Relaxed structures from a DFT study of the gas-phase oxidative addition MoHCp(CO)2 + Si2H6 → MoH(SiH3)2Cp(CO)2

They can include metastable forms and fragments. Learned potentials proposed many of the starting structures.

A free molecule (7 C, 12 H, 1 Mo, 2 O and 2 Si atoms, singlet), relaxed in ωB97X-D3(BJ):
24
pbc="F F F"
Mo 0.489 -0.28 0.016
C -0.773 -1.923 1.069
H -0.755 -2.964 0.746
C -1.672 -0.928 0.597
H -2.483 -1.08 -0.113
C -1.356 0.297 1.262
H -1.889 1.239 1.145
C -0.267 0.046 2.151
H 0.195 0.78 2.81
C 0.098 -1.332 2.03
H 0.881 -1.844 2.588
C 2.299 0.342 0.587
O 3.316 0.715 0.957
C 1.296 -1.788 -1.039
O 1.726 -2.659 -1.64
H 1.371 0.27 -1.324
Si 0.35 2.2 -0.39
H -0.929 2.671 -1
H 1.443 2.785 -1.212
H 0.42 2.893 0.936
Si -0.709 0.094 -2.168
H -0.14 1.12 -3.087
H -0.787 -1.159 -2.982
H -2.124 0.509 -1.941

The reactants' complex (7 C, 12 H, 1 Mo, 2 O and 2 Si atoms, singlet), relaxed in ωB97X-D3(BJ):
24
pbc="F F F"
Mo 0.69 -0.639 0.032
C -0.034 -1.745 1.956
H 0.463 -2.642 2.322
C -1.112 -1.704 1.019
H -1.598 -2.563 0.561
C -1.471 -0.335 0.833
H -2.292 0.035 0.22
C -0.617 0.461 1.656
H -0.645 1.547 1.746
C 0.263 -0.412 2.348
H 1.04 -0.11 3.05
C 1.609 -2.23 -0.67
O 2.121 -3.176 -1.075
C 2.549 -0.02 0.243
O 3.623 0.363 0.387
H 1.16 0.808 -0.77
Si -1.062 2.692 -1.304
H -2.081 2.602 -0.217
H 0.071 3.503 -0.776
H -1.687 3.433 -2.435
Si -0.326 0.57 -1.944
H 0.523 0.774 -3.149
H -1.566 -0.113 -2.435
H 0.377 -1.098 -1.597

A free molecule (7 C, 12 H, 1 Mo, 2 O and 2 Si atoms, singlet), relaxed in ωB97X-D3(BJ):
24
pbc="F F F"
Mo 0.42 -0.101 0.039
C 0.021 -1.273 2.008
H 0.822 -1.77 2.554
C -0.777 -1.848 0.978
H -0.694 -2.863 0.59
C -1.725 -0.871 0.548
H -2.503 -1.018 -0.201
C -1.501 0.316 1.3
H -2.076 1.239 1.228
C -0.415 0.07 2.194
H -0.004 0.788 2.903
C 2.141 0.771 0.439
O 3.148 1.251 0.72
C 1.773 -1.245 -0.824
O 2.564 -1.943 -1.282
H 0.021 0.843 -1.351
Si -0.343 -0.769 -2.291
H -1.658 -0.172 -2.663
H -0.574 -2.245 -2.272
H 0.595 -0.493 -3.409
Si 0.239 2.41 -0.295
H 1.239 3.044 -1.191
H 0.396 3.045 1.048
H -1.109 2.834 -0.773
